Computed values

Crystal; Space group; System; Theory; Result
OsOBrCl; Imm2; -; r²SCAN+rVV10; net magnetic moment μ 0.0 μB per atom
orthorhombic LaTaO4; -; (100) face, terminated by LaTaO4 over LaTaO4, from the bulk band edges; HSE06; E_vac − E_CBM 1.9 eV
LaCO; C2/m; self-trapped hole; r²SCAN; "polaron binding energy 0.32 eV; level position above the VBM 0.93 eV; lattice distortion energy 0.61 eV"
Ba3 Ca2 N6 Si2; #15; Ca antisite on the Ba site, 4e (0, 0.1, 0.25); r²SCAN with HSE06 band edges; "number of unpaired electrons in the +1 charge state 1; number of unpaired electrons in the 0 charge state 0.00"